First-principles data

r2SCAN+rVV10, without spin-orbit coupling, at 300 K gives CuGa2AsTe2 (I-4m2) an electron density-of-states effective mass of 0.06 m_e and a hole density-of-states effective mass of 0.91 m_e.

r2SCAN+rVV10 gives SrLu2Se4 (Pnma) an electron density-of-states effective mass of 0.52 m_e, a hole density-of-states effective mass of 1.07 m_e, a minimum energy separation to the next conduction band for states near the CBM of 0.29 eV, a m*e along the lightest axis of 0.24 m_e, a largest principal value of the conduction-band effective mass tensor of 1.01 m_e and an energy of the lowest opposite-spin conduction state above the conduction band minimum of 0.00 eV.

r2SCAN gives RbAlP (C2/m) an electron density-of-states effective mass of 0.92 m_e, a hole density-of-states effective mass of 1.21 m_e, a minimum energy separation to the next conduction band for states near the CBM of 0.94 eV, a m*e along the lightest axis of 0.33 m_e, a largest principal value of the conduction-band effective mass tensor of 1.76 m_e and an energy of the lowest opposite-spin conduction state above the conduction band minimum of 0.00 eV.

a calculation of effective masses (r2SCAN on HSE06's structure, without spin-orbit coupling) gives MgHg2CdTe4 (I-42m) an electron density-of-states effective mass of 0.07 m_e, a hole density-of-states effective mass of 1.40 m_e, an average hole effective mass of 0.61 m_e, a minimum energy separation to the next conduction band for states near the CBM of 2.02 eV, a m*e along the lightest axis of 0.08 m_e and a largest principal value of the conduction-band effective mass tensor of 0.09 m_e.

a calculation of effective masses (r2SCAN on HSE06's structure, without spin-orbit coupling) predicts that InAl3P4 (P-43m) has an electron density-of-states effective mass of 1.16 m_e, a hole density-of-states effective mass of 2.80 m_e, an average hole effective mass of 0.64 m_e, a minimum energy separation to the next conduction band for states near the CBM of 0.00 eV, a m*e along the lightest axis of 0.46 m_e and a largest principal value of the conduction-band effective mass tensor of 0.46 m_e.

r2SCAN+rVV10 gives La3InTe6 (Pnnm) an electron density-of-states effective mass of 0.90 m_e, a hole density-of-states effective mass of 1.58 m_e, a minimum energy separation to the next conduction band for states near the CBM of 0.00 eV, a m*e along the lightest axis of 0.28 m_e, a largest principal value of the conduction-band effective mass tensor of 4.15 m_e and an energy of the lowest opposite-spin conduction state above the conduction band minimum of 0.00 eV.

r2SCAN gives orthorhombic SrPbO3 (Pnma) an electron density-of-states effective mass of 0.60 m_e, a hole density-of-states effective mass of 2.97 m_e, a minimum energy separation to the next conduction band for states near the CBM of 1.96 eV, a m*e along the lightest axis of 0.48 m_e, a largest principal value of the conduction-band effective mass tensor of 0.77 m_e and an energy of the lowest opposite-spin conduction state above the conduction band minimum of 0.00 eV.

r2SCAN gives Sr2Sb2O7 weberite an electron density-of-states effective mass of 0.34 m_e, a hole density-of-states effective mass of 3.48 m_e, a minimum energy separation to the next conduction band for states near the CBM of 3.10 eV, a m*e along the lightest axis of 0.32 m_e, a largest principal value of the conduction-band effective mass tensor of 0.36 m_e and an energy of the lowest opposite-spin conduction state above the conduction band minimum of 0.00 eV.

r2SCAN, without spin-orbit coupling, at 300 K gives Cs5Te3 (I4/m) an electron density-of-states effective mass of 3.51 m_e and a hole density-of-states effective mass of 12.47 m_e.

r2SCAN+rVV10, without spin-orbit coupling, at 300 K gives Cd4ZnSe5 (R3m) an electron density-of-states effective mass of 0.10 m_e and a hole density-of-states effective mass of 1.61 m_e.

a calculation of effective masses (r2SCAN on HSE06's structure, without spin-orbit coupling) predicts that Ga2AlAsTe3 (Cm) has an electron density-of-states effective mass of 0.17 m_e, a hole density-of-states effective mass of 1.95 m_e, an average hole effective mass of 0.58 m_e, a minimum energy separation to the next conduction band for states near the CBM of 0.47 eV, a m*e along the lightest axis of 0.14 m_e and a largest principal value of the conduction-band effective mass tensor of 0.28 m_e.

r2SCAN gives BaTe4O9 (C2/c) an electron density-of-states effective mass of 1.99 m_e, a hole density-of-states effective mass of 3.85 m_e, a minimum energy separation to the next conduction band for states near the CBM of 0.00 eV, a m*e along the lightest axis of 1.68 m_e, a largest principal value of the conduction-band effective mass tensor of 2.60 m_e and an energy of the lowest opposite-spin conduction state above the conduction band minimum of 0.00 eV.